1. Si dangling bond (backed by three N) near the interface of SiO2 on Si3N4, 2.0 Å into the a-Si<sub>3</sub>N<sub>4</sub> from interface 1: HISS (remark: one site in one model; shallow levels aren't counted) equilibrium charge state for E<sub>F</sub> = E<sub>VBM</sub> of a-Si<sub>3</sub>N<sub>4</sub> 1 e, stable charge state with the Fermi level at the conduction band minimum of a-Si<sub>3</sub>N<sub>4</sub> -1 e